Simulation summary

Nb2MoZn (space group P4/mmm) by BEEF-vdW (remark: doubtful) -> ⟨vF⟩ 3.866 10⁵ m/s
LaScZn2 (space group Fm-3m) by PBEsol+SOC -> ⟨vF⟩ 2.571 10⁵ m/s
RhPd3 (space group I4/mmm) by DFT-r2SCAN -> ⟨vF⟩ 3.932 10⁵ m/s, spin polarisation of the electronic states near the Fermi level -37.70 %, (ρλ)_avg over directions 8.184 10⁻¹⁶ Ω m², basal-plane ρλ 7.278 10⁻¹⁶ Ω m², bulk resistivity × MFP, c direction 10.90 10⁻¹⁶ Ω m²
La2SrIn (space group P4/mmm) by PBEsol+D3(BJ)+SOC -> ⟨vF⟩ 1.847 10⁵ m/s
NiAs-type scandium monotelluride, -2% biaxial strain in the (11-20) plane by DFT-PBEsol (remark: doubtful) -> ⟨vF⟩ 3.096 10⁵ m/s
Sr2MgCu (space group P4mm), on the lattice of Sr2MgAg by DFT-HSE06 (remark: doubtful) -> ⟨vF⟩ 5.661 10⁵ m/s
AuSn (space group P-6m2), on the lattice of AuAl by N12 (remark: doubtful) -> ⟨vF⟩ 10.23 10⁵ m/s
Cu2AgZn (space group P4/mmm) by WC (remark: doubtful) -> ⟨vF⟩ 10.33 10⁵ m/s
Si3Sn (space group Pm-3m) by rev-vdW-DF2 -> ⟨vF⟩ 9.857 10⁵ m/s
ZnRh2Pt (space group I4/mmm) by r²SCAN+SOC -> ⟨vF⟩ 1.885 10⁵ m/s
BaMg (space group Fd-3m) by WC (remark: doubtful) -> ⟨vF⟩ 3.468 10⁵ m/s
Zn2SbTe (space group P-6m2) by LDA (VWN) (remark: doubtful) -> ⟨vF⟩ 7.716 10⁵ m/s
PdCu2Ag (space group P4/mmm) by DFT-PBEsol (remark: doubtful) -> ⟨vF⟩ 7.756 10⁵ m/s
AgGe (space group Cmcm) by DFT (LDA) (remark: doubtful) -> ⟨vF⟩ 8.947 10⁵ m/s
LaNi2Si (space group R-3m) by WC -> ⟨vF⟩ 4.194 10⁵ m/s
AgGa2Ge (space group P4/mmm) by DFT-PBEsol (remark: doubtful) -> ⟨vF⟩ 11.33 10⁵ m/s